DFT results

- (101) surface of α-cristobalite SiO2 with a single-silanol density of 4.9 nm⁻², surface O atom (bonded to H and Si, and to Hf of the adsorbate; level with the adsorbate-free surface's top heavy atom) beside the adsorbed product of the step O-HfCl3* + MeNH2 → O-HfCl2(NHMe)* + HCl (earlier: HfCl4 binds at O-H and loses Cl as HCl), surface coverage 0.61 nm⁻²: PBEsol ΔSCF on r²SCAN+rVV10 geometries (remark: its lab check passed, but had no case like this; the product may have lower forms) core-level O 1s binding energy (from the vacuum level of the adsorbate-free surface, calibrated to one measured line) 539.45 eV, core-level O 1s binding-energy shift (relative to the substrate's own line) 1.51 eV
- amorphous InGaZnO4 (cooled at 270 K/ps), O atom (neighbours Zn at 1.95 Å (which has 3 O), Zn at 2.07 Å (4 O), In at 2.16 Å (5 O), In at 2.20 Å (5 O); 2.7 Å from the defect) at an O vacancy holding two H (charge 0; as two H on metals; the missing O was bonded to 1 In, 1 Ga and 2 Zn; nearest metals Ga at 1.8 Å, Zn at 2.0 Å, In at 2.2 Å, Zn at 2.3 Å and In at 3.6 Å): LAK on r²SCAN geometries (remark: such values missed their lab check; a learned potential made the glass) quadrupole coupling C_Q of ¹⁷O 1.45 MHz, field-gradient asymmetry η 0.82
- otherwise H-saturated Si(110) surface, band of the bend of SiH bonded to three Si (4 modes per cell) at the reacting site before the step SiH2Cl2(g) → SiH2Cl* + Cl* (at two bonded surface atoms (bare Si and bare Si)), 1.3 nm² surface cell: rev-vdW-DF2 (remark: not checked against measurements) infrared intensity (per cell, field normal to the surface) 2.2 km/mol
- amorphous HfO2 with 6.7 OH per nm², reaction O-H* + HfCp(NMe2)3 → O-Hf(C5H5)(NMe2)2* + HNMe2 (HfCp(NMe2)3 = (cyclopentadienyl)tris(dimethylamido)hafnium) at a full inhibitor layer of butanoic acid (bound by nPrCOOH + OH* → C4H7O2* + H2O; 5.0 per nm²), 1.19 nm² cell, gas at 10 Pa: transition-state theory on ωB97M-V//r²SCAN+rVV10 (remark: not checked against measurements; from a constrained structure, not a true saddle; one patch of a glass that a learned potential made; the final products' energy is unknown; with estimated vibrations) log10 of the net rate per site in s⁻¹, ignoring competing reactions (150 °C) -98.4, log10 of the net rate per site in s⁻¹, ignoring competing reactions (250 °C) -80.9, log10 of the net rate per site in s⁻¹, ignoring competing reactions (350 °C) -69.1
- Ru (P63/mmc), randomly placed P atoms on Ru sites, 12.0 per 100 lattice sites: LDA on PBEsol geometries density of states at the Fermi level 0.82 states/(eV atom)